| crystal | system | theory | remark | max. host atom displacement [angstrom] | lattice distortion energy of the host [eV] |
|---|---|---|---|---|---|
| subsurface interstitial Cl under the Ru(10-10) surface | 1.4 Cl atoms/nm², most stable site 2.15 to 4.3 Å deep | rev-vdW-DF2 | metastable, as a structure with a displaced host atom lies over 1 eV lower | 0.83 | 3.97 |